{"compound": "Ta₃AlC₂", "space_group": "#194", "system": "at 16 GPa", "method": "DFT-r2SCAN", "ΔV/V_0 [%]": -5.780}
{"compound": "Mn₂AlGe", "space_group": "#107", "system": "+2% uniaxial strain along [110]", "method": "optPBE-vdW", "remark": "doubtful: the average over energy may be far from the value at the Fermi level itself, and can even change the other way", "density of states within about 0.2 eV of the Fermi energy [states/eV per atom]": 0.715}
{"compound": "Ga₄P₂BiSb", "space_group": "#115", "method": "HISS", "calculated bandgap [eV]": 0.73}
{"compound": "TlCdRhCl₆", "space_group": "#149", "system": "+1% biaxial strain in the (10-10) plane, other dimensions held", "method": "SCAN+rVV10", "E(ε) − E(0) [meV per atom]": 0.438, "mean in-plane normal stress in the tension-positive convention [GPa]": 0.568}
{"compound": "Ti4MoPt", "space_group": "P4/mmm", "method": "DFT-PBEsol", "cell volume per atom [Å^3/atom]": 15.6}
{"compound": "RbCuS", "space_group": "#63", "method": "DFT-PBEsol", "conduction-band effective mass [m_0]": 0.47}
{"compound": "Sc₂Se₂Te", "space_group": "#71", "system": "+1% biaxial strain in the (100) plane", "method": "PET-OMat-S (machine-learned potential)", "E(ε) − E(0) [meV per atom]": 1.687, "mean in-plane normal stress in the tension-positive convention [GPa]": 0.967}
{"compound": "Mg2Si2PSbAs2", "space_group": "C2", "system": "+1.5% biaxial strain in the (001) plane", "method": "DFT (LDA)", "E(ε) − E(0) [meV per atom]": 3.387, "mean in-plane normal stress in the tension-positive convention [GPa]": 1.499}
{"compound": "WSi₃C₄", "space_group": "#38", "system": "-4.5% biaxial strain in the (001) plane", "method": "DFT-r2SCAN", "cell volume per atom [Å^3/atom]": 10.5}
{"compound": "Al2TeS2", "space_group": "Cc", "method": "PET-OMat-S (machine-learned potential)", "cell volume per atom [Å^3/atom]": 25.2}
{"compound": "Cs₃Ga₃Sb₂AsH₃", "space_group": "#146", "method": "DFT-PBEsol", "heat of formation [eV per atom]": -0.35}
{"compound": "MnCu", "space_group": "#123", "method": "WC", "cell volume per atom [Å^3/atom]": 12.0}